Calculated properties

Compound & Case & Theory & Remark & E_vac − E_VBM(bulk) on the side with the higher vacuum level [eV] & Ionisation energy from the bulk band edge (face with the lower vacuum level) [eV] \\
\hline
a free-standing (011) film of 8 cation layers cut from monoclinic (P21/c) Hf0.5Zr0.5O2 & Hf and Zr in alternate planes, at -1.5% biaxial strain, bare & HSE06 on r2SCAN+rVV10 geometries & this method missed its lab check; the k-mesh can miss a band edge & 8.06 & 7.92 \\